{"formula": "an extra Ir atom in amorphous HfAl2O5", "case": "charge +3, Fermi level at mid-gap, mean over cells' lowest sites", "xc": "DFT-r2SCAN", "remark": "not checked against measurements; a learned potential made the glass; the glass settled further in some cells", "formation energy in the Ir-rich limit (bulk Ir reference) [eV]": 4.91, "incorporation energy relative to an isolated Ir atom [eV]": -2.19}
{"formula": "fluorinated monoclinic ZrO2(001), with 7.5 bridging F per nm²", "case": "etch step HBr(g) → Br (on 1 Zr) + H (on 1 O) (HBr splitting its H-Br bond, starting over Zr and O), A_cell = 1.07 nm²", "xc": "r2SCAN+rVV10", "highest occupied orbital energy of the initial slab on the absolute vacuum scale [eV]": -8.13, "position of the slab's lowest empty level prior to reaction, with the vacuum level set to zero [eV]": -3.71, "change in the slab's outward dipole per simulation cell from the unreacted surface to the products before desorption [e Å]": -0.20}
{"formula": "amorphous InGaZnO4 with 6.9 OH per nm²", "case": "band of the bend of OH bonded to Ga (the higher in wavenumber of 2 such; one mode per cell) at the reacting site before the step O-HfCl3* + H2O → O-HfCl2(OH)* + HCl (earlier: HfCl4 binds at O-H and loses Cl as HCl), 1.2 nm² cell", "xc": "r2SCAN+rVV10", "remark": "not checked against measurements; one small patch, and a learned potential made the glass; other bonds also changed, which the equation doesn't show", "surface-normal component of the infrared intensity per cell [km/mol]": 26}
{"formula": "substitutional lithium on an molybdenum site in a-MoN", "case": "site average", "xc": "RPBE on r2SCAN geometries", "remark": "not checked against measurements; a learned potential made the glass; only 1 site gave a value; sites were chosen for an easy hop of the host's atom", "binding energy to a neighboring Mo vacancy (positive = attractive) [eV]": 0.09}
{"formula": "amorphous GaZnO_x (Ga/Zn = 1/1)", "case": "Ga atom (bonded to 4 O; 3.16 Å from the defect) at an O vacancy holding one H (charge -1; as H on metal; the missing O was bonded to 2 Ga and 1 Zn; nearest metals Ga at 1.9 Å, Zn at 2.1 Å, Ga at 2.6 Å, Zn at 3.0 Å and Zn at 3.1 Å)", "xc": "LAK on r2SCAN geometries", "remark": "such values missed their lab check; a learned potential made the glass; metals trap two of the electrons", "C_Q(⁷¹Ga) [MHz]": 17.7}
{"formula": "ZrO₂ (polar orthorhombic Pca2₁) doped with Nd on 6.25% of the cation sublattice and charge-balanced by vacancies on 1.56% of O sites", "case": "(111) film, εxx = εyy = +2%, single SQS cell (Zr₃₀Nd₂O₆₃)", "xc": "DFT-PBEsol", "remark": "not checked against measurements", "mean strain-clamped static permittivity, electronic plus ionic": 31.6, "film k value (static, out-of-plane, fixed strain)": 30.5, "mean electronic dielectric constant": 5.44, "static dielectric constant along the long a axis at fixed strain": 24.4, "clamped static relative permittivity along b": 32.9, "static dielectric constant parallel to the polarization axis c at constant strain": 37.5}
{"formula": "the gas-phase protolysis Pt(CH3)3Cp + CH3CH2OH → Pt(CH3CH2O)(CH3)2Cp + CH4", "xc": "transition-state theory with Eckart tunneling on PBE0-D3(BJ)//ωB97X-D3(BJ)", "remark": "the same calculation in ωB97M-V missed its lab check on rates", "base-10 logarithm of the limiting high-pressure rate constant k∞ in cm³ molecule⁻¹ s⁻¹ at 100 °C": -38.4, "base-10 logarithm of the limiting high-pressure rate constant k∞ in cm³ molecule⁻¹ s⁻¹ at 200 °C": -33.6, "base-10 logarithm of the limiting high-pressure rate constant k∞ in cm³ molecule⁻¹ s⁻¹ at 300 °C": -30.4, "base-10 logarithm of the limiting high-pressure rate constant k∞ in cm³ molecule⁻¹ s⁻¹ at 400 °C": -28.1}
{"formula": "fluorite calcium fluoride", "case": "complex formed by Ni replacing Ca and a Ca-site vacancy, at the global minimum of its migration energy profile", "xc": "DFT-r2SCAN", "remark": "a rival form or path lies close; an unsure charge correction; not checked against measurements", "relaxation volume of the defect with charge -2, electron chemical potential at the VBM [Å3]": 9.5, "relaxation volume for q = -2, EF at the CBM [Å3]": -12.0}